When BaSb$_2$O$_6$ (barium antimonate) (P-31m) is calculated with MACE-MPA-0 (machine-learned potential), the energy of formation is -2.09 eV per atom. When cubic perovskite BaNbO$_3$ is calculated with AM05, the density of states within about 0.4 eV of the Fermi level is 0.287 states/eV per atom. We ran HSE06 on Li$_{Zn}$ (site 1 of 3) in ordered CaZn$_2$In$_{0.5}$Ga$_{1.5}$ (C222) (1 out of 12) and found that its density of states within about 0.4 eV of the Fermi level is 0.316 states/eV per atom. We ran HISS+SOC on a thin (100)-oriented layer of Au-In compound AuIn$_3$ (around 10 Å in thickness) and found that its density of states within about 0.2 eV of the Fermi level is 0.379 states/eV per atom. When orthorhombic B2Ir2Tb (Fddd, No. 70) is calculated with HSE06, the calculated band gap is 0.00 eV. When the (110) facet of Ta-Mo-Fe compound Ta$_3$Mo$_2$Fe (P4/mmm) (film thickness 4.5 Å) is calculated with PBEsol+DMFT, the largest lasting moment of a d shell in the paramagnet is 0.423 μB, the largest instantaneous moment of a d shell is 1.823 μB and the mass enhancement of the quasiparticles is 1.173. We ran mBEEF on ZnCN$_2$ (zinc cyanamide) (R-3m) and found that its calculated smallest direct gap is 3.997 eV. We ran PBEsol on the (110) facet of Fe-Co-Pt-Ni compound Fe$_3$CoPtNi (P4mm) (film thickness 5.6 Å) and found that its mean distance to the nearest neighbour is 2.426 Å, its distance between the film's outermost nuclei is 3.975 Å and its shortest distance between two atoms is 2.316 Å. We ran r²SCAN on B$_{C}$ in Sr$_2$IrAuC (strontium iridium gold carbide) (P4/mmm) (1 out of 6) and found that its density of states within about 0.4 eV of the Fermi level is 0.356 states/eV per atom. When NiTa$_2$S$_6$ (nickel tantalum sulfide) (C2/m) is calculated with PBEsol, the density of states within about 0.2 eV of the Fermi level is 0.165 states/eV per atom. When the (11-20) facet of KCdBiCl$_6$ (potassium cadmium bismuth chloride) (P312) (film thickness 10.4 Å) is calculated with HSE06, the calculated band gap is 4.54 eV. We ran r2SCAN+D3(BJ)-ATM on v$_{Hf}$ (q = 0) in HfTi$_5$C$_3$ (hafnium titanium carbide) (C2/m) (36-atom supercell, elemental reference states) and found that its defect formation energy is 5.06 eV. When the (100) facet of Ni-Cu compound NiCu$_3$ (I4/mmm) (film thickness 5.3 Å) is calculated with PET-OMat-S (machine-learned potential), the surface energy is 1.84 J/m². We ran HSE06 on Ta$_2$NbWS$_8$ (tantalum niobium tungsten sulfide) (P3m1) and found that its density of states within about 0.4 eV of the Fermi level is 0.429 states/eV per atom. When the (10-10) facet of Sr-La compound SrLa$_2$ (P-3m1) (film thickness 9.8 Å) is calculated with PBEsol, the surface energy is 0.70 J/m². We ran optB86b-vdW on Si$_{P}$ (site 5 of 5) in Ga$_5$AlP$_5$As (P1) (1 out of 10) and found that its calculated widest gap near the Fermi level is 0.237 eV and its calculated gap between filled and empty levels is 0.000 eV. When CrPd14Te (P4/mmm) is calculated with SOGGA, the density of states within about 0.4 eV of the Fermi level is 1.248 states/eV per atom, the spin polarisation near the Fermi level is 17.71 % and the largest spin moment on one atom is 2.887 μB. We ran PBEsol on In$_2$BSb$_3$ (I-4m2) and found that its elastic Debye temperature is 212.3 K. We ran HSE06 on KRbZrCl4Br2 (I-4) and found that its energy of formation is -2.01 eV per atom. When La$_3$BiIn$_4$O$_{12}$ (lanthanum bismuth indium oxide) (Pm) is calculated with r²SCAN, the volume is 14.0 Å³ per atom. We ran HSE03 on a two-dimensional crystal of Bi$_3$SbGa$_2$Te$_9$ (Cm) (1 monolayer) (remark: doubtful) and found that its electron affinity is 4.54 eV. When the (100) surface of CaAuIn (Pnma) (10.9 Å film) is calculated with r²SCAN, the calculated band gap is 0.00 eV. We ran rev-vdW-DF2 on the (110) facet of NbRu$_3$Ge$_2$ (niobium ruthenium germanide) (P4/mmm) (film thickness 4.2 Å) and found that its work function is 4.81 eV. When P substituting for Sb (next to 3 Cd and 1 Sb) in Cd3Tl2Sb3 (P-1) (1 in 12) is calculated with HSE06 (remark: doubtful: it includes the strain energy of another functional's geometry), the substitution energy is 0.26 eV.